Calculated properties

[r2SCAN+rVV10] a shorted capacitor of polar (Pca21) HfO2 (111) between N-ended VN(111) electrodes, 6 cation planes thick, rock-salt VN strained to fit the film, abrupt single-domain model, polarization counted from cubic fluorite, at the interface that the polarization points toward (remark: not checked against measurements; the electrode is strained by up to 7.3%; an electrode reconstructed): Hf(film)–V(electrode) contacts per unit interface area = 11.1 per nm², shortest contact distance between film Hf and electrode V atoms = 2.96 Å, avg. contact length, film Hf to electrode V = 3.38 Å